Compound & Symmetry & Theory & Remark & net spin moment [μB/atom] \\
\hline
Sc$_{3}$MgFeCo & R3m & r2SCAN & - & 0.27 \\
Li$_{6}$Ni$_{2}$CuN$_{3}$ & P-31m & r2SCAN & the magnetic order is undecided & 0.04 \\
CaCu2O2 & I41/amd & r2SCAN & - & 0.00 \\
W$_{2}$Fe$_{8}$Si$_{5}$ & P4$_{2}$/mnm & r2SCAN & - & 1.25 \\
AuSbTe$_{3}$ & P2$_{1}$/m & r2SCAN+rVV10 & - & 0.00 \\
ScF3 & P-62c & r2SCAN & - & 0.00 \\
LiCuMn3Se4 & P3m1 & r2SCAN & - & 0.00 \\
Cu$_{3}$O$_{4}$ & P-1 & r2SCAN & the magnetic order is undecided & 0.14 \\
CaTiNb$_{2}$N$_{5}$ & P2$_{1}$/m & r2SCAN & - & 0.00 \\
CaMgO$_{2}$ & P4/mmm & r2SCAN & - & 0.00 \\
GeSi2N4 & Pnma & r2SCAN & - & 0.00 \\
MgMo$_{2}$O$_{4}$ & P2/m & r2SCAN+U & - & 0.00 \\
Zn$_{3}$FeO$_{4}$ & Pm & r2SCAN+U & - & 0.00 \\
BaCoP$_{2}$O$_{7}$ & P-1 & r2SCAN+U & - & 0.00 \\
CaNF & C2/m & r2SCAN & - & 0.00 \\
Zr$_{6}$MnRu$_{3}$Ga$_{2}$O$_{2}$ & R-3m & r2SCAN & - & 0.00 \\